Simulation summary

| crystal | system | functional | remark | dissociation energy D_0 [eV] |
|---|---|---|---|---|
| gas-phase dissociation CH2=CHCN⁺ → C2H3⁺ + CN | parent molecule: acrylonitrile | ωB97M-V//ωB97X-D3(BJ) | not checked against measurements | 3.75 |